First-principles data

Formula; Case; Theory; Remark; Distance from the attacked Ta to the leaving O [Å]; Distance from the attacked Ta to the molecule's O [Å]; Distance from the molecule's O to the transferred H [Å]; Distance from the leaving O to the transferred H [Å]
Ta2O5 in non-crystalline form; reaction Ta-O + CH3OH → Ta-OCH3 + H-O of one molecule with one Ta-O bond, at one 1.84 Å bond picked as typical, with the attacked Ta bonded to 6 O, and the leaving O to 2 Ta at an angle of 145° to the bond, at the transition state; r2SCAN+rVV10; "a learned potential made the glass; other bonds change too; the attacked bond doesn't fully break; a higher saddle may lie on the way; the search may have missed a lower form"; 2.06; 2.50; 1.49; 1.02